MgHg4STe4 (space group Imm2) was studied in N12, where its bulk modulus B equals 40 GPa.

BiVNbTi (space group I4/mmm) was studied in PBEsol, where its atomic volume equals 17.7 A^3/atom.

Within PET-OMat-S (machine-learned potential), InS (space group Fm-3m) (remark: doubtful: it includes the strain energy of another functional's geometry) is found to have an energy relative to the R-3m phase of 126.0 meV/atom.

Within r2SCAN, CaO (space group P63/mmc) (+0.75% biaxial strain in the (0001) plane) is found to have a total (electronic + ionic) dielectric constant of 13.2. Experiment gives unstrained CaO (phase not stated) a static permittivity of 11.8 (granules).